Computed values

PBEsol ΔSCF on r2SCAN+rVV10 geometries gives a surface Cu atom (bonded to 2 H and O, and to B of the adsorbate; 0.5 Å below the adsorbate-free surface's top heavy atom) beside reacted B2H6 (rearranged) on Cu<sub>2</sub>O(111) (clean surface) (coverage 0.81 × 10¹⁴ cm⁻²) (remark: its lab check passed, but had no case like this; another termination may be more stable; the surface is metastable, as it has a lower form; includes a rearrangement of the slab; other products may be lower; less sure for a transition metal in a compound) a binding energy offset of the copper 2p3/2 photoemission peak from the substrate's own peak of 0.50 eV.